Simulation summary

- tetragonal TiIr$_{4}$Zn$_{2}$Sn (P4/mmm, tetragonal): r2SCAN meta-GGA number of 5s electrons per tin atom in filled states 1.3, occupied Sn 5s band center relative to the Fermi level -9.44 eV, number of 5p electrons per tin atom in filled states 3.0, occupied Sn 5p band center relative to the Fermi level -5.27 eV
- Rb2NaAsCl6 (I4/m): r²SCAN+rVV10 shifted to the HSE06 gap refractive index for 589 nm light polarised normal to the c axis 1.93, refractive index for 589 nm light polarised parallel to the c-axis 1.94